Simulation summary

Compound	Space group	Method	Result
NbV2Sn	No. 40	DFT (r2SCAN)	average net Bader charge per Nb atom 0.20 e; average net Bader charge per V atom 0.46 e; average net Bader charge per Sn atom -1.12 e
SrNiIrZn	No. 160	DFT (r2SCAN)	average net Bader charge per Sr atom 1.40 e; average net Bader charge per Ni atom -0.24 e; average net Bader charge per Ir atom -1.21 e; average net Bader charge per Zn atom 0.06 e
Na2TcBr6	P21/c	r2SCAN+rVV10	average net Bader charge per Na atom 0.89 e; average net Bader charge per Tc atom 1.43 e; average net Bader charge per Br atom -0.53 e
RbAgH2	No. 122	DFT (r2SCAN)	average net Bader charge per Rb atom 0.78 e; average net Bader charge per Ag atom 0.02 e; average net Bader charge per H atom -0.40 e
NbVP	No. 62	DFT (r2SCAN)	average net Bader charge per Nb atom 0.96 e; average net Bader charge per V atom 0.78 e; average net Bader charge per P atom -1.74 e
Li3Pr2(BO3)3	No. 14	DFT (r2SCAN)	average net Bader charge per Li atom 0.90 e; average net Bader charge per Pr atom 2.30 e; average net Bader charge per B atom 2.40 e; average net Bader charge per O atom -1.61 e
Ni3PdGa3Al	R3	DFT (r2SCAN)	average net Bader charge per Ni atom -0.63 e; average net Bader charge per Pd atom -0.94 e; average net Bader charge per Ga atom 0.34 e; average net Bader charge per Al atom 1.80 e
Mn23B3C3	No. 160	DFT (r2SCAN)	average net Bader charge per Mn atom 0.35 e; average net Bader charge per B atom -1.13 e; average net Bader charge per C atom -1.52 e
C10H10Br6CuN2	No. 2	r2SCAN+rVV10	average net Bader charge per N atom -1.36 e; average net Bader charge per H atom 0.22 e; average net Bader charge per Cu atom 0.79 e; average net Bader charge per C atom 0.21 e; average net Bader charge per Br atom -0.39 e
SrNiHfS3	No. 11	DFT (r2SCAN)	average net Bader charge per Sr atom 1.51 e; average net Bader charge per Ni atom 0.20 e; average net Bader charge per Hf atom 2.07 e; average net Bader charge per S atom -1.26 e
TaWTeSe3	No. 6	r2SCAN+rVV10	average net Bader charge per Ta atom 1.59 e; average net Bader charge per W atom 1.00 e; average net Bader charge per Te atom -0.36 e; average net Bader charge per Se atom -0.75 e
YAu2ZnAl2	No. 164	DFT (r2SCAN)	average net Bader charge per Y atom 1.78 e; average net Bader charge per Au atom -2.53 e; average net Bader charge per Zn atom 0.14 e; average net Bader charge per Al atom 1.57 e
C6H8Cl8N4Pt	No. 58	r2SCAN+rVV10	average net Bader charge per Pt atom 1.09 e; average net Bader charge per C atom 0.72 e; average net Bader charge per N atom -1.31 e; average net Bader charge per H atom 0.34 e; average net Bader charge per Cl atom -0.37 e
Tl3Ce3InS8	No. 166	r2SCAN+rVV10	average net Bader charge per Tl atom 0.63 e; average net Bader charge per Ce atom 1.93 e; average net Bader charge per In atom 1.44 e; average net Bader charge per S atom -1.14 e
BaPbOS	No. 29	r2SCAN+rVV10	average net Bader charge per Ba atom 1.52 e; average net Bader charge per Pb atom 0.96 e; average net Bader charge per O atom -1.32 e; average net Bader charge per S atom -1.16 e
YAgSi	No. 189	DFT (r2SCAN)	average net Bader charge per Y atom 1.67 e; average net Bader charge per Ag atom -0.52 e; average net Bader charge per Si atom -1.16 e